Computed values

tetragonal Cs2OsO2Cl4 in No. 139 by r2SCAN+rVV10 -> density 4.24 g/cm3
rhombohedral Bi2AsS in No. 166 by r2SCAN+rVV10 (remark: elastically unstable) -> density 8.45 g/cm3
monoclinic MgCrF5 in No. 15 by r2SCAN+U (remark: elastically unstable) -> density 3.41 g/cm3
CaMg4In5 in P4/mmm by DFT (r2SCAN) (remark: elastically unstable) -> density 4.94 g/cm3
Ag7O8(NO3) in Fmm2 by DFT (r2SCAN) -> density 6.50 g/cm3
tetragonal Ti2VSb in No. 131 by DFT (r2SCAN) -> density 6.57 g/cm3
Ba2AgAl4Si3 in P-4m2 by DFT (r2SCAN) -> density 4.33 g/cm3
orthorhombic Y2PtIn3 in No. 25 by DFT (r2SCAN) -> density 8.28 g/cm3
tetragonal CeOAt in No. 129 by r2SCAN+rVV10 -> density 7.50 g/cm3, ΔEf with SOC -2.788 eV/atom
orthorhombic TiNbN in No. 59 by DFT (r2SCAN) -> density 6.65 g/cm3
Ba2PtIn6 in P-3m1 by DFT (r2SCAN) (remark: elastically unstable) -> density 7.51 g/cm3
orthorhombic NiPd in No. 51 by DFT (r2SCAN) -> density 10.5 g/cm3
tetragonal Sr2Ir3PdSb4 in No. 115 by DFT (r2SCAN) -> density 9.94 g/cm3
tetragonal FePdO4 in No. 109 by r2SCAN+U -> density 6.10 g/cm3
tetragonal Ba2Ag3GaSn4 in No. 115 by DFT (r2SCAN) -> density 7.10 g/cm3
BaPt2As2 in P21/m by DFT (r2SCAN) -> density 10.6 g/cm3
MgCu2-type ZrV2 by DFT (r2SCAN) -> density 6.28 g/cm3 [observed: density = 6.4 g/cm³]
orthorhombic MgB in No. 69 by DFT (r2SCAN) (remark: elastically unstable) -> density 2.30 g/cm3
tetragonal Bi2Se2Cl7 in No. 85 by r2SCAN+rVV10 -> density 4.77 g/cm3
cubic AlV4Te8 in No. 216 by r2SCAN+rVV10 -> density 6.08 g/cm3
tetragonal CeAuSb2 in No. 129 by r2SCAN+rVV10 -> density 9.61 g/cm3
tetragonal Rb2CuCl4·2H2O in No. 136 by DFT (r2SCAN) -> density 2.94 g/cm3
Ge4TeSe3 in Pmn21 by r2SCAN+rVV10 -> density 5.62 g/cm3
monoclinic Tl2AgU2Se6 in No. 12 by r2SCAN+rVV10 -> density 7.36 g/cm3
orthorhombic Ba2GaTeSe5 in No. 36 by r2SCAN+rVV10 -> density 5.42 g/cm3
orthorhombic Sr2MnMoN4 in No. 59 by DFT (r2SCAN) (remark: elastically unstable) -> density 4.99 g/cm3
hexagonal BaZn3ScGaO7 in No. 186 by DFT (r2SCAN) -> density 5.54 g/cm3
monoclinic La2Pt4B in No. 11 by DFT (r2SCAN) (remark: elastically unstable) -> density 12.5 g/cm3
hexagonal Ca4Zn3F14 in No. 189 by DFT (r2SCAN) -> density 4.14 g/cm3
monoclinic Co5Pt in No. 8 by DFT (r2SCAN) -> density 11.7 g/cm3
tetragonal BaPd2InSn in No. 129 by DFT (r2SCAN) -> density 7.86 g/cm3
cubic Sr6TaO8 in No. 225 by DFT (r2SCAN) -> density 5.24 g/cm3